Simulation summary

Formula & Space group & System & Method & Remark & Emission FWHM at 0 K for hole capture in charge state -3 [eV] \\
\hline
monoclinic HfO$_{2}$ & No. 14 & W incorporated on the Hf sublattice (W$_{Hf}$), μ$_{tot}$(q = -2) = 2 μB, μ$_{tot}$(q = -3) = 1 μB, q = -3 in a metastable atomic configuration & HISS & one charge is never the lowest (negative U); the same atoms are lower as another defect; the host also self-traps holes; such values missed their lab check & 0.49 \\